DFT results

Task: estimate the r2SCAN+rVV10 with PBEsol's Born charges and ε∞ result for the perovskite compound SrTiO3 ((111) film at +2% biaxial strain, space group Cc, pseudocubic axes a ≤ b ≤ c, single domain at 0 K and fixed strain) (remark: this method missed its lab check; functionals give different space groups; seems to include a switch that may be irreversible; the cell is polar, so this may be a frozen ferroelectric's response; omits the quantum motion that keeps real SrTiO3 non-polar).
Answer: secant permittivity along the film normal between ±1 MV/cm 187, induced OOP polarization at 1 MV/cm (dielectrically stiffer sense) 9.95 μC/cm2 and stored energy density at an out-of-plane field of 1 MV/cm in the stiffer direction 5.38 J/cm³

Task: estimate the LAK on r2SCAN geometries result for an O atom (bonded to 2 Ga and 1 Zn; 3.98 Å from the defect) at interstitial H (charge -1; as H on metal; nearest metals Zn at 1.6 Å, Zn at 1.7 Å, Zn at 2.4 Å, Zn at 2.8 Å and Ga at 3.5 Å) in amorphous GaZnO_x (Ga/Zn = 2/1) (remark: such values missed their lab check; a learned potential made the glass; usually not the lowest form at this charge; includes a lasting rearrangement of the glass).
Answer: ¹⁷O quadrupolar coupling constant C_Q -4.33 MHz

Q: What does r2SCAN+rVV10//rev-vdW-DF2 give for the reaction 2 RuSi(s) + SiH4(g) → Ru2Si3(s) + 2 H2(g) (remark: not checked against measurements)?
A: The ZPE-uncorrected reaction energy (electronic energies only) is -0.67 eV, the free energy of reaction, ΔGr, at 200 °C and a partial pressure of 1 bar for each gas is -1.16 eV, the free energy of reaction, ΔGr, at 300 °C and a partial pressure of 1 bar for each gas is -1.25 eV and the free energy of reaction, ΔGr, at 400 °C and a partial pressure of 1 bar for each gas is -1.34 eV.

Q: What does DD-RSH-CAM give for Co on Zn's site in ZnInGaO4 [R3m] (remark: the carriers may be the host's own; a charge may not be stable; this method missed its lab check)?
A: The highest stable charge state is 3 e.